Within HSE06 on r2SCAN geometries, an O atom (bonded to 1 Ga and 2 Zn; to 1 Ga and 3 Zn without the defect; 2.89 Å from the defect) at interstitial H (charge +1; as a hydroxyl; nearest metals Ga at 2.3 Å, Zn at 2.3 Å, Zn at 2.7 Å, Ga at 2.8 Å and In at 3.0 Å) in low-density amorphous structure of InGaZnO$_4$ at 5.53 grams per cubic centimetre (remark: such values missed their lab check; a learned potential made the glass) is found to have an electric quadrupole coupling constant C_Q of the O-17 nucleus of 4.70 MHz. Within HSE06 on r2SCAN geometries, an O atom (bonded to 1 In and 2 Ga; 1.68 Å from the defect) at an O vacancy holding two H (charge +2; as one H on metal and a hydroxyl; the missing O was bonded to 3 In and 1 Ga; nearest metals In at 2.1 Å, In at 2.2 Å, Ga at 2.4 Å, In at 2.4 Å and Ga at 3.7 Å) in a-InGaZnO (In:Ga:Zn = 3:2:1) (remark: such values missed their lab check; a learned potential made the glass) is found to have an electric quadrupole coupling constant C_Q of the O-17 nucleus of -3.74 MHz. Within HSE06 on r2SCAN geometries, an O atom (bonded to 2 In and 2 Ga; 3.75 Å from the defect) at an O vacancy (charge +2; the missing O was bonded to 1 In and 3 Ga; nearest metals In at 2.0 Å, Ga at 2.3 Å, Ga at 2.3 Å, Ga at 2.6 Å and Ga at 3.4 Å) in a-InGaZnO (In:Ga:Zn = 1:2:1) (remark: such values missed their lab check; a learned potential made the glass; includes a lasting rearrangement of the glass) is found to have an electric quadrupole coupling constant C_Q of the O-17 nucleus of 2.42 MHz. An O atom (bonded to 3 In; 2.59 Å from the defect) at an O vacancy with one H 4.1 Å away (charge -1; as H on metal; the missing O was bonded to 1 In and 2 Ga; the metals nearest to the vacant site are In at 1.6 Å, In at 1.6 Å, In at 2.9 Å, In at 3.2 Å and Ga at 3.5 Å) in amorphous In-Ga-O with In:Ga = 2:1 was studied in r2SCAN (remark: such values missed their lab check; a learned potential made the glass; metals trap two of the electrons, and in HSE06 such forms are almost never as stable as charge +1), where its electric quadrupole coupling constant C_Q of the O-17 nucleus equals 6.17 MHz and its EFG asymmetry parameter η equals 0.08.